Calculated properties

orthorhombic diselenium dibromide (Aea2, orthorhombic) by PET-MAD, harmonic (on a structure that the potential relaxed and DFT didn't) -> minimum optical mode frequency at Γ from a machine-learning force field (MLFF, imaginary modes negative) 11 cm-1, MLIP highest zone-center phonon frequency without the non-analytical correction 307 cm-1, phonon ω_min over cell-doubling q (ML potential, < 0 if imaginary) -18 cm-1, frequency of the most unstable phonon mode with a machine-learned interatomic potential (negative, or 0 if all modes are stable) -18 cm-1, maximum phonon frequency (machine-learning potential) 307 cm-1
rhombohedral lithium lanthanum titanium oxide (LiLaTi2O6) (R3, rhombohedral) by a learned potential, harmonic, on a structure that the potential relaxed and DFT didn't -> minimum optical mode frequency at Γ from a machine-learning force field (MLFF, imaginary modes negative) 90 cm-1, MLIP highest zone-center phonon frequency without the non-analytical correction 849 cm-1, phonon ω_min over cell-doubling q (ML potential, < 0 if imaginary) 63 cm-1, frequency of the most unstable phonon mode with a machine-learned interatomic potential (negative, or 0 if all modes are stable) 0 cm-1, maximum phonon frequency (machine-learning potential) 849 cm-1, average vibrational frequency calculated with a machine-learned force field 350 cm-1
orthorhombic lead tin fluoride (Pb2SnF6) (Pcca, orthorhombic) by a learned potential, harmonic, on a structure that the potential relaxed and DFT didn't -> minimum optical mode frequency at Γ from a machine-learning force field (MLFF, imaginary modes negative) -67 cm-1, MLIP highest zone-center phonon frequency without the non-analytical correction 457 cm-1, phonon ω_min over cell-doubling q (ML potential, < 0 if imaginary) -67 cm-1, frequency of the most unstable phonon mode with a machine-learned interatomic potential (negative, or 0 if all modes are stable) -67 cm-1, maximum phonon frequency (machine-learning potential) 475 cm-1
orthorhombic lithium calcium iridium nitride (LiCa2IrN2) (Pmmm, orthorhombic) by a learned potential, harmonic, on a structure that the potential relaxed and DFT didn't -> minimum optical mode frequency at Γ from a machine-learning force field (MLFF, imaginary modes negative) 85 cm-1, MLIP highest zone-center phonon frequency without the non-analytical correction 973 cm-1, phonon ω_min over cell-doubling q (ML potential, < 0 if imaginary) 39 cm-1, frequency of the most unstable phonon mode with a machine-learned interatomic potential (negative, or 0 if all modes are stable) 0 cm-1, maximum phonon frequency (machine-learning potential) 1064 cm-1, average vibrational frequency calculated with a machine-learned force field 309 cm-1
orthorhombic InCsGeTe4 (I222, orthorhombic), element: In by PET-OMAD, harmonic (on a structure that the potential relaxed and DFT didn't) -> minimum optical mode frequency at Γ from a machine-learning force field (MLFF, imaginary modes negative) -16 cm-1, MLIP highest zone-center phonon frequency without the non-analytical correction 229 cm-1, phonon ω_min over cell-doubling q (ML potential, < 0 if imaginary) -10 cm-1, frequency of the most unstable phonon mode with a machine-learned interatomic potential (negative, or 0 if all modes are stable) -16 cm-1, maximum phonon frequency (machine-learning potential) 232 cm-1
hexagonal gadolinium ruthenium hydride (GdRu2H6) (P6/mmm, hexagonal), element: H by a learned potential, harmonic, on a structure that the potential relaxed and DFT didn't -> minimum optical mode frequency at Γ from a machine-learning force field (MLFF, imaginary modes negative) -70 cm-1, MLIP highest zone-center phonon frequency without the non-analytical correction 1535 cm-1, phonon ω_min over cell-doubling q (ML potential, < 0 if imaginary) -87 cm-1, frequency of the most unstable phonon mode with a machine-learned interatomic potential (negative, or 0 if all modes are stable) -87 cm-1, maximum phonon frequency (machine-learning potential) 1535 cm-1
orthorhombic La-Ni-Hg compound LaNiHg2 (Cmcm, orthorhombic) by a learned potential, harmonic, on a structure that the potential relaxed and DFT didn't -> minimum optical mode frequency at Γ from a machine-learning force field (MLFF, imaginary modes negative) 62 cm-1, MLIP highest zone-center phonon frequency without the non-analytical correction 165 cm-1, phonon ω_min over cell-doubling q (ML potential, < 0 if imaginary) 38 cm-1, frequency of the most unstable phonon mode with a machine-learned interatomic potential (negative, or 0 if all modes are stable) 0 cm-1, maximum phonon frequency (machine-learning potential) 168 cm-1, average vibrational frequency calculated with a machine-learned force field 100 cm-1
monoclinic Na2KB3O6 (C2/c, monoclinic), element: Na by a learned potential, harmonic, on a structure that the potential relaxed and DFT didn't -> minimum optical mode frequency at Γ from a machine-learning force field (MLFF, imaginary modes negative) 74 cm-1, MLIP highest zone-center phonon frequency without the non-analytical correction 1576 cm-1, phonon ω_min over cell-doubling q (ML potential, < 0 if imaginary) 19 cm-1, frequency of the most unstable phonon mode with a machine-learned interatomic potential (negative, or 0 if all modes are stable) 0 cm-1, maximum phonon frequency (machine-learning potential) 1582 cm-1, average vibrational frequency calculated with a machine-learned force field 524 cm-1
trigonal palladium silver hydride (Pd2AgH2) (P3m1, trigonal) by a learned potential, harmonic, on a structure that the potential relaxed and DFT didn't -> minimum optical mode frequency at Γ from a machine-learning force field (MLFF, imaginary modes negative) 57 cm-1, MLIP highest zone-center phonon frequency without the non-analytical correction 1121 cm-1, phonon ω_min over cell-doubling q (ML potential, < 0 if imaginary) 30 cm-1, frequency of the most unstable phonon mode with a machine-learned interatomic potential (negative, or 0 if all modes are stable) 0 cm-1, maximum phonon frequency (machine-learning potential) 1277 cm-1, average vibrational frequency calculated with a machine-learned force field 473 cm-1
cubic Al3Na3B4O12 (I-43d, cubic), element: Na by a learned potential, harmonic, on a structure that the potential relaxed and DFT didn't -> minimum optical mode frequency at Γ from a machine-learning force field (MLFF, imaginary modes negative) 57 cm-1, MLIP highest zone-center phonon frequency without the non-analytical correction 1439 cm-1, phonon ω_min over cell-doubling q (ML potential, < 0 if imaginary) 48 cm-1, frequency of the most unstable phonon mode with a machine-learned interatomic potential (negative, or 0 if all modes are stable) 0 cm-1, maximum phonon frequency (machine-learning potential) 1439 cm-1, average vibrational frequency calculated with a machine-learned force field 545 cm-1
monoclinic trisodium phosphate (Cc, monoclinic) by a learned potential, harmonic, on a structure that the potential relaxed and DFT didn't -> minimum optical mode frequency at Γ from a machine-learning force field (MLFF, imaginary modes negative) -64 cm-1, MLIP highest zone-center phonon frequency without the non-analytical correction 1088 cm-1, phonon ω_min over cell-doubling q (ML potential, < 0 if imaginary) -32 cm-1, frequency of the most unstable phonon mode with a machine-learned interatomic potential (negative, or 0 if all modes are stable) -64 cm-1, maximum phonon frequency (machine-learning potential) 1125 cm-1
cubic Pr-Ag-Zn compound PrAg2Zn (Fm-3m, cubic) by a learned potential, harmonic, on a structure that the potential relaxed and DFT didn't -> minimum optical mode frequency at Γ from a machine-learning force field (MLFF, imaginary modes negative) 72 cm-1, MLIP highest zone-center phonon frequency without the non-analytical correction 150 cm-1, phonon ω_min over cell-doubling q (ML potential, < 0 if imaginary) -45 cm-1, frequency of the most unstable phonon mode with a machine-learned interatomic potential (negative, or 0 if all modes are stable) -45 cm-1, maximum phonon frequency (machine-learning potential) 151 cm-1